Computed values

According to r2SCAN+rVV10, a ferroelectric Pca2_1 Hf₀.₅Zr₀.₅O₂(001) film sandwiched between Mo(110) electrodes under short-circuit conditions (single-domain ordered alloy film of 8 cation planes at a biaxial strain of +1%, atomically sharp contacts to bcc molybdenum strained to match it, polarization with respect to the cubic fluorite phase) (remark: not checked against measurements) has an out-of-plane electric field Ez inside the film (negative if antiparallel to P) of -1.2 MV/cm.